Calculated properties

Formula; Space group; System; Functional; Remark; Energy of substitution [eV]
Mo4S2Se5Te; Pm; Nb substituting for Mo (next to 2 S, 3 Se and 1 Te), 1 in 16; r2SCAN+D3(BJ)+SOC; doubtful: it includes the strain energy of another functional's geometry; -0.7
ordered In0.5Al0.5O; R-3m; germanium-on-aluminum substitution (Ge_Al), 1/7 substitution; SG4; -; 3.6
cubic hafnium(IV) nitride; I-43d; tellurium-on-hafnium substitution (Te_Hf), 1/24 substitution; r2SCAN+rVV10; -; 8.7
SrMg2Sn2; Cmme; Pb substituting for Sn (4-fold site), 1 in 12; vdW-DF2; doubtful: it includes the strain energy of another functional's geometry; 0.2
Ca2AgZn2P3; P63/mmc; S substituting for P (4-fold site), 1 in 18; PET-OMat-S+D3(BJ) (machine-learned potential); -; -0.6
lithium copper indium selenide (LiCuIn2Se4); I-42m; germanium-on-indium substitution (Ge_In), 1/8 substitution; r2SCAN meta-GGA; -; 1.8
ordered In0.6Al0.4P0.6Sb0.4; Cm; silicon-on-phosphorus substitution (Si_P) (site 3 of 3), 1/9 substitution; vdW-DF; doubtful: it includes the strain energy of another functional's geometry; 1.5
Pt4SSe5Te2; P3m1; P substituting for Se (site 1 of 5), 1 in 15; rVV10; -; 0.3
In6P2AsSb3; Pm; tellurium-on-antimony substitution (Te_Sb) (site 3 of 3), 1/6 substitution; DFT (PBEsol); doubtful; -0.1
barium palladium zinc antimonide (BaPdZnSb2); Cmme; lead-on-antimony substitution (Pb_Sb) (4-fold site), 1/12 substitution; DFT (PBEsol); -; 0.5
silver copper indium selenide (AgCuIn2Se4); I-42m; antimony-on-selenium substitution (Sb_Se), 1/16 substitution; PBEsol+D3(BJ); doubtful: it includes the strain energy of another functional's geometry; 1.4
Au4Cu3Zn intermetallic; C2/m; nickel-on-copper substitution (Ni_Cu) (next to 8 Au and 4 Zn), 1/12 substitution; DFT (PBEsol); -; 0.2
francium scandium thallium bromide (Fr2ScTlBr6); Fm-3m; chlorine-on-bromine substitution (Cl_Br), 1/24 substitution; PET-MAD-S 1.6 (machine-learned potential); -; -0.4
Y10Ga3Bi3 intermetallic; P-62m; zirconium-on-yttrium substitution (Zr_Y) (next to 3 Bi, 2 Ga and 10 Y), 1/20 substitution; r2SCAN meta-GGA; -; 0.9
TiHfCN; Pmm2; tin-on-titanium substitution (Sn_Ti) (next to 2 C and 4 N), 1/8 substitution; r2SCAN meta-GGA; -; 5.9
LaPd4P2; P42/mnm; Te substituting for P, 1 in 8; PET-OMAD-S (machine-learned potential); -; 0.8